crystal, case, functional, remark, e²qQ/h for ⁶⁹Ga [MHz], spin density integrated over the atom's Voronoi cell [electrons]
gallium nitride GaN, "interstitial F atom, charge 0, spin 1/2, about Cs symmetry, nucleus: Ga with 4 N at 1.96 to 1.97 Å, 2.63 Å from the atom with the most spin", PBEsol on HSE06 geometries, this charge is never the stable one, 3.74, 0.001